DFT results

| compound | space group | case | theory | remark | result |
|---|---|---|---|---|---|
| tungsten nitride (W2N) | I4_1/amd | suspended (001)-oriented film, 1.18 nm in thickness,, thickness 18 atomic layers, W-terminated on both sides and cleaved 0.14 Å above the next N plane, T = 300 K, transport along the less conducting of the in-plane <100> axes | PBEsol on rescaled r2SCAN geometries | not checked against measurements | ballistic conductance per unit width at E − E_F = -0.2 eV 9.11 G₀/nm; ballistic conductance per unit width at E − E_F = -0.1 eV 9.35 G₀/nm; ballistic conductance per unit width at E − E_F = +0.1 eV 8.34 G₀/nm; ballistic conductance per unit width at E − E_F = +0.2 eV 7.93 G₀/nm |
| CuAl2 | I4/mcm | free-standing 0.75 nm thick (101) film, 12 atomic layers, both faces Al-terminated and cut 0.34 Å above the next Cu layer, with 4.3 O atoms/nm² adsorbed in an ordered layer on the top face, 300 K, current along [010] | r²SCAN | not checked against measurements | ballistic conductance per unit width at E − E_F = -0.2 eV 4.74 G₀/nm; ballistic conductance per unit width at E − E_F = -0.1 eV 4.23 G₀/nm; ballistic conductance per unit width at E − E_F = +0.1 eV 4.56 G₀/nm; ballistic conductance per unit width at E − E_F = +0.2 eV 5.22 G₀/nm |
| PtAl2 intermetallic | Fm-3m | suspended (110)-oriented film, 2.29 nm in thickness,, 11-monolayer film, J ∥ [1-10], 300 K | PBEsol + non-self-consistent spin-orbit coupling on rescaled r2SCAN geometries | not checked against measurements | ballistic conductance per unit width at E − E_F = -0.2 eV 18.3 G₀/nm; ballistic conductance per unit width at E − E_F = -0.1 eV 18.3 G₀/nm; ballistic conductance per unit width at E − E_F = +0.1 eV 18.9 G₀/nm; ballistic conductance per unit width at E − E_F = +0.2 eV 18.6 G₀/nm |
| TaP | I41md | free-standing 2.85 nm thick (001) film, 20 atomic layers, unlike faces with the top one Ta-terminated, 300 K, current along the more conductive in-plane <100> axis | r²SCAN | not checked against measurements; magnetic here, unlike the bulk, perhaps spuriously; functionals differ widely on its moments | ballistic conductance divided by width (G_b/W) 8.55 G₀/nm; G_ballistic/A 0.233 ×10¹⁵ S/m²; conductance per unit cross section relative to bulk in the ballistic limit 4.55; CRTA conductivity divided by the bulk value at identical τ 3.50; majority-spin fraction of the ballistic conductance 49 % |